DFT results

Calculations on silver copper oxide (AgCu3O2) (R-3m) with r²SCAN+rVV10 yield a conduction-band effective mass of 0.87 m_0. With GFN1-xTB (tight binding), we obtain for ordered Sn0.375Si0.125Ge0.5 (P3m1) (+3% strain along [0001], no Poisson relaxation) an energy relative to the unstrained structure of 8.148 meV/atom and a tension-positive uniaxial stress of 2.990 GPa. Calculations on Cd3Mg4S4Se3 (R3m) (+1.2% isotropic strain within the (11-20) plane) with GGA-PBEsol (remark: doubtful: the differences between the cells may be largely numerical noise or rounding) yield a conduction-band effective mass of 0.16 m_0. With GGA-PBEsol, we obtain for vanadium niobium oxide (VNbO4) (P-421m) ((110)-plane biaxial strain: -2.4%, cell clamped out of plane) a mean density of states in a window of roughly ±0.4 eV centred on E_F of 0.369 states/eV per atom, a spin polarization near E_F of 57.32 %, a max. atomic spin moment m_s of 1.546 μ_B, an energy relative to the unstrained structure of 26.44 meV/atom and a direction-averaged in-plane stress σ_ip (positive for tension) of -16.85 GPa.